Calculated properties

compound	space group	case	theory	result
NiCu4	I4/mmm	-	PET-OMat-S (machine-learned potential)	V/N 11.5 A^3/atom
CrAs2	C2/m	-	OFR2	DOS within ~0.2 eV of E_F 0.437 states/eV per atom
TiMo2NbC4	P-1, No. 2	neutral carbon monovacancy (next to 3 Mo, 2 Nb and 1 Ti), 32-atom simulation cell	HSE06	DOS within ~0.4 eV of E_F 0.219 states/eV per atom
Sr3VN3	Cmcm, No. 63	neutral nitrogen monovacancy (site 1 of 2), supercell size: 28 atoms, reference: pure elements	HSE06	formation energy E_f 3.63 eV